crystal; symmetry; system; functional; remark; result; observed
monoclinic Sr2PdAg intermetallic; P21/m, no. 11; neutral silver-site vacancy, 32 atoms per supercell, pure elements as reference; DFT-r2SCAN; -; defect formation enthalpy ΔHf 0.64 eV; -
rhombohedral La3Y5S8 (lanthanum yttrium sulfide); R-3m, no. 166; -; DFT-r2SCAN; -; density of states N(E) averaged over approximately EF ± 0.4 eV 0.483 states/eV per atom; -
tetragonal Zr2Zn3 intermetallic; P4/mbm, no. 127; neutral antisite zinc on the zirconium sublattice, simulation box of 30 atoms; DFT-r2SCAN; -; "average outward breathing displacement of the defect's nearest neighbours -0.023 Å; maximum displacement of a host atom from its unrelaxed position 0.147 Å"; -
tetragonal HfTiCu3 intermetallic; P4/nmm, no. 129; (100) slab, 4.8 Å thick film; DFT (LDA); doubtful: it includes the strain energy of another functional's geometry; specific surface energy 2.66 J/m2; -
monoclinic Sc4Ni2GaGe4 (scandium nickel gallium germanide); C2/m, no. 12; (110) slab, 11.4 Å thick film; DFT-PBEsol; -; "average nearest-neighbor distance 2.494 Å; film thickness (nucleus to nucleus) 10.31 Å; minimum interatomic distance 2.267 Å"; -
tetragonal Pt2Ni3Al5 intermetallic; P4/mmm, no. 123; (101) slab, 11.6 Å thick film; DFT-HSE06; -; density of states N(E) averaged over approximately EF ± 0.2 eV 0.303 states/eV per atom; -
orthorhombic CdHg2SeTe2; Cmc21, no. 36; -; DFT-r2SCAN; -; volume per atom 33.3 A^3/atom; -
murdochite-type Mg6MnO8; -; -; DFT-HSE06; -; a-axis length 8.359 Å; a = 8.381 Å (ordered defect rock salt, cubic)
Mg3AuAg2; P4/mmm; (110) surface, 9.3 Å film; DFT (LDA); doubtful: it includes the strain energy of another functional's geometry; specific surface energy 1.19 J/m2; -
monoclinic Sc4Sb2PS; P2/m, no. 10; neutral scandium-site vacancy (next to 2 P, 1 S and 3 Sb), simulation box of 32 atoms; DFT-PBEsol; -; density of states N(E) averaged over approximately EF ± 0.4 eV 0.401 states/eV per atom; -
orthorhombic InGa2Al5N8 (indium gallium aluminum nitride); Pmm2, no. 25; neutral aluminum-site vacancy (site 3 of 4), simulation box of 32 atoms; DFT-r2SCAN; -; "net spin magnetisation per cell 2.942 μ_B; maximum atom-resolved spin moment 0.367 μ_B"; -
tetragonal YCuBC; P4/nmm, no. 129; -; DFT-r2SCAN; -; "a-axis length 3.574 Å; cell length c 7.891 Å; ρ_calc 5.776 g/cc; average nearest-neighbor distance 1.890 Å; minimum interatomic distance 1.451 Å"; -